DFT results

According to r²SCAN+rVV10, the reaction In-O + H2O → In-OH + H-O of one molecule with one In-O bond in non-crystalline InGaZnO<sub>4</sub> (at one 2.09 Å bond picked as typical, with the attacked In bonded to 5 O, and the leaving O to 1 Ga, 1 Zn and 1 In at angles of 102° and 137° to the bond, before the molecule comes) (remark: a learned potential made the glass) has a Bader atomic charge Q of the attacked indium centre of 1.93 e and an AIM charge on the departing oxygen atom of -1.29 e.
According to RPBE//rev-vdW-DF2, the surface reaction CH<sub>2</sub>C(O)CHC(CH<sub>2</sub>)O* + O* ⟶ CH<sub>2</sub>C(O)CHC(CH)O* + OH* on the Ru(0001) slab (remark: not checked against measurements) has a reaction energy at infinite separation of the adsorbed species of 1.26 eV.
According to r²SCAN-D4//ωB97X-D3(BJ), the gas-phase dissociation TeCl(OiPr) → TeCl + OiPr (remark: not checked against measurements) has an energy required to break the bond at T = 0 K of 2.16 eV.
According to scalar-relativistic r²SCAN, a free pair of neutral aluminum and bismuth atoms (lowest unrestricted SCF solution located) has an expectation value of the S² operator with the atoms 1.2 Å apart of 0.00, an expectation value of the S² operator with the atoms 1.3 Å apart of 0.00, an expectation value of the S² operator with the atoms 1.4 Å apart of 0.00, an expectation value of the S² operator with the atoms 1.5 Å apart of 0.00, an expectation value of the S² operator with the atoms 1.6 Å apart of 0.00 and an expectation value of the S² operator with the atoms 1.8 Å apart of 0.00.
According to r²SCAN with HSE06 band edges, the point defect Na<sub>C</sub> in 4H-silicon carbide in P6<sub>3</sub>mc (site 2b, first coordination shell 4 × Si, average site–Si distance 1.88 Å) (remark: an unsure finite-size correction; the host's gap may be too narrow) has an ε(+3/+2) − E<sub>v</sub> of 1.12 eV and an E<sub>c</sub> − ε(+3/+2) of 2.02 eV.
According to r²SCAN, an O atom (neighbours Ga at 1.87 Å (which has 3 O), Zn at 2.00 Å (4 O), Ga at 2.03 Å (5 O), In at 2.25 Å (5 O); 2.85 Å from the defect) at an O vacancy (charge +1; the missing O was bonded to 1 In, 1 Ga and 2 Zn; nearest metals Ga at 1.8 Å, In at 2.3 Å, Zn at 2.3 Å, Zn at 2.5 Å and Zn at 3.4 Å) in amorphous 4:1:1 indium-gallium-zinc oxide (remark: a learned potential made the glass; it may ionize in a larger cell; this form is never the stable one in HSE06) has a s-orbital spin population in the atom's PAW sphere of 0.005 electrons and a spin-up minus spin-down p occupancy of the atom's PAW sphere of 0.048 electrons.
According to r²SCAN+rVV10, Pca2₁ HfO<sub>2</sub> with 6.25% Ba on cation sites, compensated by vacancies on 3.12% of O sites (0 GPa, Hf<sub>30</sub>Ba<sub>2</sub>O<sub>62</sub> quasirandom supercell, single configuration, single domain, 1-axis on the long axis, 3-axis on the polarization vector as defined from cubic fluorite) (remark: not checked against measurements) has a stiffness matrix element C11 of 362 GPa, a stiffness matrix element C22 of 339 GPa, a stiffness matrix element C33 of 351 GPa, a stiffness matrix element C23 of 111 GPa, a stiffness matrix element C13 of 105 GPa and a stiffness matrix element C12 of 130 GPa.
At the HISS level, Ta on Hf's site in monoclinic HfO2 in P21/c (net spin 0 μB at charge +1 and 1 μB at charge 0) (remark: the host also self-traps holes; such values missed their lab check) shows a photon energy of vertical emission on hole capture at charge 0, if radiative of 4.10 eV and a vertical excitation energy from the VBM to the defect level, initial charge state +1 of 6.02 eV.
According to DD-RSH-CAM, the point defect Mg<sub>Al</sub> in Al<sub>7</sub>BN<sub>8</sub> in Cm (chemically ordered alloy, 4b site, 4 N neighbors, mean bond length 1.90 Å) has a distance between Mg and its nearest neighbor N in the -1 charge state of 1.98 Å and an off-center displacement of Mg (charge state -1) of 0.02 Å.
At the r²SCAN-D4/SMD//B3LYP-D4 level, the aqueous oxidation of the Si-Si bond of SiF-Si under the dimer of a nine-atom cage cut from Si(100) and capped with H (a cluster model of silicon) by HO2⁻ (with 3 extra water molecules treated explicitly, 1 mol L⁻¹ etchant, oxidation via a multistep mechanism) (remark: this method missed its lab check) shows a ΔG of the reactant complex vs. separated reactants (25 °C) of 20.9 kJ/mol, a G<sub>rel</sub> of the 1st TS (forming Si–O bond, 25 °C, zero at separated reactants) of 23.9 kJ/mol, a Gibbs free energy of the intermediate (adduct) relative to the separated reactants at 25 °C of -29.5 kJ/mol, a free energy of the second transition state (formation of the Si-O bond with cleavage of the Si-Si and O-O bonds) with respect to the isolated reactants at 25 °C of -38.6 kJ/mol and a ΔG of the product complex vs. separated reactants (25 °C) of -524.0 kJ/mol.
At the RPBE at r²SCAN's lattice level, the point defect N<sub>i</sub> in ordered Hf<sub>0.5</sub>Zr<sub>0.5</sub>O<sub>2</sub> in Pc (polar orthorhombic phase, Hf and Zr in alternate (001) planes, charge 0, at a 3-fold site of O, C1 symmetry, local vibrational mode: the only one, mainly a stretch of O-N) (remark: its lab check passed, but had no case like this) shows a mode frequency (harmonic) of 1113 1/cm.
According to rev-vdW-DF2, PF<sub>3</sub> on Co(0001) (periodic surface cell of 0.85 square nanometres) (remark: not checked against measurements) has a mean adsorption energy per adsorbate at 1.2 per nm² (negative values mean binding) of -1.49 eV, a mean adsorption energy per adsorbate at 2.4 per nm² (negative values mean binding) of -1.51 eV, a mean adsorption energy per adsorbate at 3.5 per nm² (negative values mean binding) of -1.53 eV, a mean adsorption energy per adsorbate at 4.7 per nm² (negative values mean binding) of -1.55 eV and a mean adsorption energy per adsorbate at 5.9 per nm² (negative values mean binding) of -1.08 eV.
At the binary-encounter-Bethe (BEB) theory on Hartree-Fock orbitals with an ωB97M-V threshold level, gaseous SiMe3(O2CH) (name: (formato)trimethylsilane) (remark: not checked against measurements) shows a total cross section for ionization by electron impact at 100 eV of 15.4 Å², a total cross section for ionization by electron impact at 200 eV of 12.5 Å², a total cross section for ionization by electron impact at 500 eV of 7.47 Å² and a total cross section for ionization by electron impact at 1000 eV of 4.56 Å².
At the ωB97X-D3(BJ) level, the gas-phase TS for protolytic formation of SiCl<sub>3</sub>NHNH<sub>2</sub> from SiCl<sub>4</sub> and N<sub>2</sub>H<sub>4</sub> with release of HCl (on the singlet potential energy surface) shows a distance between the H and Cl atoms of the bond being made of 1.80 Å and a Mayer's bond order for the nascent hydrogen-chlorine bond of 0.34.
At the ωB97M-V//ωB97X-D3(BJ) level, gaseous W(OMe)3⁻ (anion of: trimethoxotungsten) shows a spin multiplicity of the ground state of 3.
According to r²SCAN+rVV10, m-phase Hf<sub>0.5</sub>Zr<sub>0.5</sub>O<sub>2</sub> (P21/c) with a silicon content of 18.8% of all cations (unstressed, disorder represented by a single Hf<sub>13</sub>Zr<sub>13</sub>Si<sub>6</sub>O<sub>64</sub> quasirandom cell) (remark: the monoclinic phase is strongly distorted) has a Si effective coordination number of 4.8, an average first-shell bond length of Si of 1.740 Å, a Hf effective coordination number of 6.2, an average first-shell bond length of Hf of 2.104 Å, a Zr effective coordination number of 6.2 and an average first-shell bond length of Zr of 2.112 Å.
At the PBEsol on HSE06 geometries level, Al on Si's site next to N on O's site in alpha-quartz SiO2 in P3221 (charge +1, spin 1/2, about C1 symmetry, nucleus: Si with 4 O at 1.59 to 1.65 Å, 4.19 Å from the atom with the most spin) shows a spin density integrated over the atom's Voronoi cell of 0.002 electrons.
At the r²SCAN with half a core hole level, an O atom (neighbours In at 2.11 Å (which has 5 O), In at 2.13 Å (6 O), In at 2.22 Å (5 O)) in amorphous indium zinc oxide with an atomic In:Zn ratio of 1:1 (quenched, defect-free, sample ID 4, 1 eV broadening applied, energy calibrant: measured ZnO peak) (remark: such values missed their lab check; a learned potential made the glass) shows an O K-edge absorption threshold (taken at a cross-section of 0.25 Mb) of 531.09 eV, an intensity-weighted mean energy of the O K-edge absorption (528–548 eV) of 538.10 eV, an O K-edge XANES peak energy (peak 1 of 4) of 532.8 eV, a position of the 2nd of 4 oxygen K-edge absorption peaks of 536.1 eV, an O K-edge absorption peak energy (3rd of 4 peaks) of 540.6 eV and a X-ray absorption peak energy E<sub>p</sub> (O K edge, 4th of 4 peaks) of 543.7 eV.
At the ωB97X-D3(BJ) level, the transition state of the gas-phase reaction Hf(CH3O)3Cp + cyclo[OSiH2OSiH2OSiH2] → Hf(OSiH2OSiH2OSiH2(cyclo[CHCHCHCHCH]))(CH3O)3 (singlet path; second reactant: a molecular model of a siloxane ring of three Si; surface modeled: silica) shows a distance between the Si and C atoms of the bond being made of 2.20 Å and a Mayer's bond order for the nascent silicon-carbon bond of 0.53.
At the r²SCAN level, WSi2 in I4/mmm (C11b structure, in shear on (013) along [100], other stresses relaxed) shows a small-strain shear modulus of 220 GPa.
According to r²SCAN, InP (indium phosphide) in F-43m (uniaxial tension along [111] superimposed on a constant hydrostatic tensile stress of 2 GPa, other stress components relaxed, stress and strain relative to the hydrostatic state) has a transverse strain perpendicular to the loading direction and to [1-10] at 15% tensile strain of -1.5 %, a transverse strain perpendicular to the loading direction and to [1-10] at 16.2% tensile strain of -1.4 % and a transverse strain perpendicular to the loading direction and to [1-10] at 17.5% tensile strain of -1.3 %.
At the CCSD(T)//PBE0-D3(BJ) level, the gas-phase reaction ZrCp2Me2 + H2O → ZrCpMe2(OH) + CpH (remark: not checked against measurements; the barrier from the reactants' complex may be much higher) shows a ΔH^‡ at 298 K for one step, referenced to isolated reactants of 107.2 kJ/mol.
At the r²SCAN-D4//ωB97X-D3(BJ) level, the gas-phase dissociative electron attachment e⁻ + InMe(NH3) → In(NH3) + CH3⁻ (remark: not checked against measurements) shows a thermodynamic threshold (T = 0 K) of 2.19 eV.
According to B2GP-PLYP-D3(BJ)//ωB97X-D3(BJ), the gas-phase ion-pair formation e⁻ + Hthd → (CH3)2CC(OH)CHC(O)C(CH3)3⁺ (rearranged) + CH3⁻ + e⁻ (parent molecule: 2,2,6,6-tetramethyl-3,5-heptanedione (enol)) (remark: not checked against measurements) has a thermodynamic threshold (T = 0 K) of 8.82 eV.